Task: estimate the r²SCAN result for an In atom (bonded to 5 O; 3.96 Å from the defect) at an O vacancy (charge +2; the missing O was bonded to 3 Ga; nearest metals Ga at 1.7 Å, Ga at 2.3 Å, Ga at 2.3 Å, Ga at 3.4 Å and Ga at 3.6 Å) in a-InGaZnO (In:Ga:Zn = 1:4:1) (remark: not checked against measurements; a learned potential made the glass; without the cell's charged background, about 0.2 eV higher per unit of positive charge; with the core hole its sign may differ).
Answer: initial-state In 1s binding-energy shift (relative to its element's mean in the defect-free film) -0.19 eV and initial-state In 1s binding-energy shift (relative to the same atom without the defect) 0.25 eV

Task: estimate the r²SCAN result for an In atom (with a share of the trapped electrons; neighbours O at 2.15, 2.17, 2.35 and 2.47 Å; nearest metal Zn at 2.82 Å; 6.72 Å from the defect) at interstitial H (charge -1; as a hydroxyl; nearest metals Zn at 2.5 Å, In at 2.5 Å, Zn at 2.5 Å, In at 2.9 Å and Zn at 3.1 Å) in amorphous In-Zn oxide (In:Zn = 2:1) (remark: not checked against measurements; a learned potential made the glass; it may ionize in a larger cell; metals trap two of the electrons, and in HSE06 such forms are almost never as stable as charge +1; without the cell's charged background, about 0.2 eV higher per unit of positive charge; with the core hole its sign may differ).
Answer: initial-state In 1s binding-energy shift (relative to its element's mean in the defect-free film) 0.17 eV and initial-state In 1s binding-energy shift (relative to the same atom without the defect) -0.04 eV

Task: estimate the r²SCAN result for an In atom (bonded to 5 O; 2.79 Å from the defect) at an O vacancy with one H 2.7 Å away (charge -1; as H on metal; the missing O was bonded to 4 In; the metals nearest to the vacant site are In at 1.9 Å, In at 2.3 Å, In at 2.6 Å, In at 2.7 Å and In at 2.8 Å) in a-InGaZnO (In:Ga:Zn = 3:1:1) (remark: not checked against measurements; a learned potential made the glass; it may ionize in a larger cell; metals trap two of the electrons, and in HSE06 such forms are almost never as stable as charge +1; without the cell's charged background, about 0.2 eV higher per unit of positive charge; with the core hole its sign may differ).
Answer: initial-state In 1s binding-energy shift (relative to its element's mean in the defect-free film) -0.41 eV and initial-state In 1s binding-energy shift (relative to the same atom without the defect) 0.02 eV

Q: What does r²SCAN give for an In atom (bonded to 6 O; 3.20 Å from the defect) at an O vacancy with one H 4.0 Å away (charge +1; as H on metal; the missing O was bonded to 1 In and 2 Zn; the metals nearest to the vacant site are Zn at 1.8 Å, In at 2.2 Å, Zn at 2.3 Å, In at 2.8 Å and Ga at 3.1 Å) in a-InGaZnO4 (cooling rate 270 K/ps) (remark: not checked against measurements; a learned potential made the glass; includes a lasting rearrangement of the glass; without the cell's charged background, about 0.2 eV higher per unit of positive charge; with the core hole its sign may differ)?
A: The initial-state In 1s binding-energy shift (relative to its element's mean in the defect-free film) is 0.40 eV and the initial-state In 1s binding-energy shift (relative to the same atom without the defect) is 0.27 eV.

Task: estimate the r²SCAN result for an In atom (with a share of the trapped electrons; neighbours O at 2.06, 2.14 and 2.21 Å; nearest metal In at 2.94 Å; 1.52 Å from the defect) at an O vacancy with one H 2.8 Å away (charge -1; as H on metal; the missing O was bonded to 3 In; the metals nearest to the vacant site are In at 1.5 Å, In at 1.9 Å, In at 2.3 Å, In at 2.8 Å and In at 3.4 Å) in amorphous In-Zn oxide (In:Zn = 5:1) (remark: not checked against measurements; a learned potential made the glass; metals trap two of the electrons, and in HSE06 such forms are almost never as stable as charge +1; without the cell's charged background, about 0.2 eV higher per unit of positive charge; with the core hole its sign may differ).
Answer: initial-state In 1s binding-energy shift (relative to its element's mean in the defect-free film) 0.72 eV and initial-state In 1s binding-energy shift (relative to the same atom without the defect) 0.69 eV